At the DD-PBE0 on HSE06 geometries level, Si-site Au (Au_Si) in beta-silicon carbide (3C polytype, charge +2, spin 1/2, about C3v symmetry, nucleus: Si with 4 C at 1.87 to 1.88 Å, 5.03 Å from the atom with the most spin, mean of 3 alike) (remark: the isotropic part lacks core polarization) shows a ²⁹Si a_iso of -3.23 MHz and a b(²⁹Si) (A∥ = a + 2b) of -1.32 MHz. According to PBEsol on HSE06 geometries, Hg on Si's site in β-Si3N4 (P63/m) (charge 0, spin 1, about Cs symmetry, nucleus: Si with 4 N at 1.71 to 1.74 Å, 4.19 Å from the atom with the most spin, mean of 2 alike) (remark: the isotropic part lacks core polarization) has a ²⁹Si a_iso of 6.90 MHz and a b(²⁹Si) (A∥ = a + 2b) of -0.29 MHz. According to PBEsol on HSE06 geometries, Si-site Ag (Ag_Si) in alpha-quartz silicon dioxide (charge +1, spin 1, about C1 symmetry, nucleus: Si with 4 O at 1.59 to 1.70 Å, 1.7 Å from the atom with the most spin, mean of 2 alike) (remark: a lower, rearranged state exists; may be spin-contaminated; the isotropic part lacks core polarization) has a ²⁹Si a_iso of 14.2 MHz and a b(²⁹Si) (A∥ = a + 2b) of -0.41 MHz. At the HSE level, the Mn–Ga complex (Mn_i–Ga_Si) in silicon-I (charge 0, spin 2, about Cs symmetry, nucleus: Si with 3 Si at 2.35 to 2.39 Å, 1 Ga at 2.47 Å and 1 Mn at 2.70 Å, 2.7 Å from the atom with the most spin, mean of 2 alike) (remark: the isotropic part lacks core polarization) shows a ²⁹Si a_iso of -6.37 MHz and a b(²⁹Si) (A∥ = a + 2b) of -1.82 MHz. According to r²SCAN on HSE06 geometries, a Mn interstitial (Mn_i) in zinc blende SiGe (F-43m) (an ordered alloy, charge +2, spin 5/2, about Td symmetry, nucleus: Si with 4 Ge at 2.40 to 2.47 Å and 1 Mn at 2.51 Å, 2.51 Å from the atom with the most spin, mean of 4 alike) (remark: the isotropic part lacks core polarization) has a ²⁹Si a_iso of 1.88 MHz and a b(²⁹Si) (A∥ = a + 2b) of 1.09 MHz. According to DD-PBE0 on HSE06 geometries, the H–La complex (H_i–La_Hf) in zircon-type hafnium orthosilicate (charge +2, spin 1, about C1 symmetry, nucleus: Si with 4 O at 1.60 to 1.65 Å, 1.65 Å from the atom with the most spin) (remark: the defect's images may have set the spin's place; the isotropic part lacks core polarization) has a ²⁹Si a_iso of 12.5 MHz and a b(²⁹Si) (A∥ = a + 2b) of -0.48 MHz.